[HSE06 on r²SCAN geometries] amorphous oxide with a metal composition of In:Ga:Zn = 5:1:6, O atom (bonded to 1 Ga and 3 Zn; 3.43 Å from the defect) at an O vacancy holding one H (charge +1; as H on metal; the missing O was bonded to 2 In and 2 Zn; nearest metals Zn at 2.0 Å, In at 2.2 Å, Zn at 2.2 Å, In at 2.3 Å and Ga at 3.7 Å) (remark: such values missed their lab check; a learned potential made the glass): quadrupole coupling C_Q of ¹⁷O = -3.06 MHz
[LAK on r²SCAN geometries] amorphous InGaZnO4, O atom (bonded to 3 In and 1 Zn; 2.69 Å from the defect) at an O vacancy holding one H (charge +1; as H on metal; the missing O was bonded to 2 In and 1 Zn; nearest metals In at 2.1 Å, In at 2.1 Å, Zn at 2.3 Å, Ga at 2.9 Å and Zn at 3.1 Å) (remark: such values missed their lab check; a learned potential made the glass; the structure isn't a minimum in HSE06): quadrupole coupling C_Q of ¹⁷O = -2.72 MHz
[r2SCAN meta-GGA] amorphous In2O3, O atom (bonded to 3 In at 2.12 to 2.17 Å), no defects, quench #3 (remark: such values missed their lab check; a learned potential made the glass): quadrupole coupling C_Q of ¹⁷O = 4.07 MHz, field-gradient asymmetry η = 0.43
[LAK on r²SCAN geometries] amorphous oxide with a metal composition of In:Ga:Zn = 1:4:1, O atom (bonded to 1 In and 2 Ga; 3.02 Å from the defect) at an O vacancy holding two H (charge 0; as two H on metals; the missing O was bonded to 1 In and 2 Ga; nearest metals Ga at 2.1 Å, Ga at 2.4 Å, In at 2.5 Å, Ga at 2.9 Å and Ga at 3.3 Å) (remark: such values missed their lab check; a learned potential made the glass): quadrupole coupling C_Q of ¹⁷O = 5.37 MHz
[LAK on r²SCAN geometries] amorphous oxide with a metal composition of In:Ga:Zn = 4:2:3, O atom (bonded to 4 In; 2.40 Å from the defect) at an O vacancy holding one H (charge +1; as H on metal; the missing O was bonded to 3 In; nearest metals In at 2.0 Å, In at 2.5 Å, Zn at 2.8 Å, In at 2.9 Å and In at 3.3 Å) (remark: such values missed their lab check; a learned potential made the glass): quadrupole coupling C_Q of ¹⁷O = 2.63 MHz
[LAK on r²SCAN geometries] gallium zinc oxide (amorphous, 1 Ga per 5 Zn), O atom (bonded to 3 Zn at 1.84 to 1.93 Å), no defects, quench #2 (remark: such values missed their lab check; a learned potential made the glass): quadrupole coupling C_Q of ¹⁷O = 4.00 MHz
[r2SCAN meta-GGA] amorphous In-Ga-Zn oxide (In:Ga:Zn = 2:1:1), O atom (bonded to 2 In and 1 Ga; 3.30 Å from the defect) at an O vacancy (charge +2; the missing O was bonded to 3 In and 1 Zn; nearest metals Zn at 2.1 Å, In at 2.2 Å, In at 2.8 Å, In at 2.9 Å and Ga at 3.1 Å) (remark: such values missed their lab check; a learned potential made the glass; includes a lasting rearrangement of the glass): quadrupole coupling C_Q of ¹⁷O = 4.96 MHz, field-gradient asymmetry η = 0.50
[HSE06 on r²SCAN geometries] amorphous In-Ga oxide (In:Ga = 1:5), O atom (bonded to 4 Ga at 1.92 to 2.28 Å), defect-free, quenched sample 2 (remark: such values missed their lab check; a learned potential made the glass; the sign means little, as η is near 1): quadrupole coupling C_Q of ¹⁷O = 1.70 MHz